DFT results

## Sn3CoMn2 [Cmmm]
PBEsol+SOC results
magnitude of the largest atomic orbital magnetic moment: 0.061 Bohr magnetons

## FeMn5 [Cmmm]
PBEsol+SOC results
magnitude of the largest atomic orbital magnetic moment: 0.004 Bohr magnetons